## Pb (Fm-3m), (001) surface, 14.8 Å film
PBEsol results
specific surface energy: 0.40 J/m²
lab value: Pb (Fm-3m): mean surface energy 0.56 J/m² (generally measured just below the melting point)

## Ca2PbO4 (Pbam), (010) surface, 19.8 Å film
PET-OMAD-S (machine-learned potential) results
specific surface energy: 1.08 J/m²

## VWSi4 (Cmmm), (010) surface, 11.7 Å film
r2SCAN+rVV10 results
remark: doubtful: it includes the strain energy of another functional's geometry
specific surface energy: 2.72 J/m²

## LiBGeO₄ (I4̄, no. 82), (100)-oriented surface, 9.1 Å film
RPBE results
remark: doubtful: it includes the strain energy of another functional's geometry
specific surface energy: 1.44 J/m²